Calculated properties

Calculations on Ba2Mg2Sb2O in P63/mmc with r2SCAN+D4 yield a calculated E_g (direct) of 1.722 eV. With DD-r2SCANH, we obtain for Sr3SbBr3 in Pm-3m, No. 221 a calculated E_g (direct) of 2.916 eV.